Within r2SCAN, InGaTe2 in P4/mmm is found to have a lattice constant a of 4.268 Å and a lattice constant c of 6.142 Å.

Within PBEsol, a neutral Al vacancy (site 3 of 3) in TiWAl6 in Cmmm (32-atom cell, from the pure elements) is found to have a formation energy of 1.7 eV.

A neutral selenium monovacancy (6-fold site) in rhombohedral Sc2Se2Te in #160 (under -1% of biaxial strain in the (0001) plane, 35-atom cell) was studied in PBE+D3(BJ), where its mean outward shift of the defect site's first shell of neighbours equals 0.016 Å and its largest shift of a host atom equals 0.051 Å.

Cd5S3SeTe in R3m was studied in PET-OMat-S (machine-learned potential), where its bulk modulus equals 46 GPa.